Simulation summary

We ran r2SCAN+rVV10 on C13H10BrNO in P-1 and found that its 24 component of the elastic stiffness tensor in Voigt notation is -0.2 GPa, its 25 component of the elastic stiffness tensor in Voigt notation is -0.1 GPa, its 26 component of the elastic stiffness tensor in Voigt notation is -0.3 GPa, its 34 component of the elastic stiffness tensor in Voigt notation is 9.9 GPa, its 35 component of the elastic stiffness tensor in Voigt notation is -2.9 GPa and its 36 component of the elastic stiffness tensor in Voigt notation is -0.1 GPa.